Simulation summary

When LaTiOsO6 (F-43m) is calculated with DFT-r2SCAN, the largest atomic moment is 1.03 μB, the magnetisation is 0.00 T, the size of the spin polarisation at Fermi level is 0.0 % and the lead of parallel spins over the best other order is -185.5 meV per magnetic atom.
We ran DFT-r2SCAN on W2Co5Al3 (R-3m) and found that its largest atomic moment is 1.33 μB, its magnetisation is 0.56 T, its size of the spin polarisation at Fermi level is 100 % and its lead of parallel spins over the best other order is 43 meV per magnetic atom.
We ran r2SCAN+U+rVV10 on Fe2TcO3Cl4 (Immm) (remark: the magnetic order is undecided) and found that its largest atomic moment is 3.87 μB, its magnetisation is 0.04 T, its size of the spin polarisation at Fermi level is 56 % and its lead of parallel spins over the best other order is -97 meV per magnetic atom.
We ran DFT-PBE on YScSb (P4/nmm) and found that its largest atomic moment is 0.22 μB, its magnetisation is 0.04 T, its size of the spin polarisation at Fermi level is 24 % and its lead of parallel spins over the best other order is 1 meV per magnetic atom.